## interstitial C near the interface of SiO2 on the polar faces of 4H-SiC, 0.7 Å into the 4H-SiC from interface 2, the C face, (000-1), of 4H-SiC against SiO2, bonded to 1 C + 3 Si at charge +2, bonded to 1 C + 1 H + 2 Si at charge -2
TASK results
remark: one site in one model; the same calculation in HSE06 missed its lab check
(+2/+1) charge transition level above the VBM of 4H-SiC: 0.23 eV
(+1/0) charge transition level above the VBM of 4H-SiC: 0.82 eV